## Ba₃SiO₅ (space group I4/mcm, #140), lutetium-on-barium substitution (8-fold site), site fraction 1/12
DFT (PBEsol) results
ΔE_sub: 1.34 eV

## Ta6Nb2CN3 (space group P2/m), W substituting for Nb, 1 in 4
MS-PBEl results
remark: doubtful: it includes the strain energy of another functional's geometry
ΔE_sub: 1.32 eV

## VO₂(R), sulfur-on-oxygen substitution, site fraction 1/16
hybrid DFT (HSE06) results
ΔE_sub: 1.94 eV

## Pd₇CuAs₂ (space group I4/mmm, #139), lead-on-arsenic substitution, site fraction 1/6
r2SCAN+SOC results
remark: doubtful: it includes the strain energy of another functional's geometry
ΔE_sub: 0.97 eV

## YSc4CuS8 (space group R3m), P substituting for S (next to 1 Cu and 3 Sc), 1 in 16
hybrid DFT (HSE06) results
remark: doubtful: it includes the strain energy of another functional's geometry
ΔE_sub: 3.16 eV

## TaW₃Mo₃N₇ (space group Cm, #8), chromium-on-molybdenum substitution (site 1 of 3), site fraction 1/9
MACE-MPA-0 (machine-learned potential) results
ΔE_sub: -0.14 eV

## ZrTi₂N₃ (space group P3̄m1, #164), hafnium-on-zirconium substitution, site fraction 1/8
PET-OMat-S (machine-learned potential) results
ΔE_sub: -0.12 eV

## AgIn₃Sb₂Te₂ (space group P4̄m2, #115), cadmium-on-indium substitution (next to 2 Sb and 2 Te), site fraction 1/12
DFT (r2SCAN) results
ΔE_sub: 0.41 eV

## RbKCuAs (space group P2₁/m, #11), cesium-on-rubidium substitution, site fraction 1/8
DFT (PBEsol) results
ΔE_sub: -0.01 eV

## Hf₃Ge₂ (space group P4/mbm, #127), lanthanum-on-hafnium substitution (4-fold site), site fraction 1/18
DFT (r2SCAN) results
ΔE_sub: 2.18 eV

## La₃Y₅S₈ (space group R3̄m, #166), phosphorus-on-sulfur substitution (next to 2 La and 4 Y), site fraction 1/16
DFT (LDA) results
remark: doubtful: it includes the strain energy of another functional's geometry
ΔE_sub: 1.00 eV

## InAl₅As₆ (space group C2, #5), gallium-on-indium substitution, site fraction 1/4
r2SCAN+SOC results
remark: doubtful: it includes the strain energy of another functional's geometry
ΔE_sub: -0.13 eV

## MgYAu4Zn2 (space group R-3m), Sc substituting for Y, 1 in 4
PET-OMAD-S (machine-learned potential) results
ΔE_sub: 0.27 eV

## LaNi₂In (space group Pmma, #51), lead-on-indium substitution, site fraction 1/8
r2SCAN+rVV10 results
ΔE_sub: 0.19 eV

## Ba₂Ag₂Se₃ (space group P1̄, #2), nickel-on-silver substitution (site 2 of 2), site fraction 1/8
r2SCAN+rVV10 results
remark: doubtful: it includes the strain energy of another functional's geometry
ΔE_sub: 0.92 eV

## Cd2Hg4Se3Te3 (space group Cm), Ga substituting for Hg (next to 2 Se and 2 Te), 1 in 12
BEEF-vdW results
remark: doubtful
ΔE_sub: -0.60 eV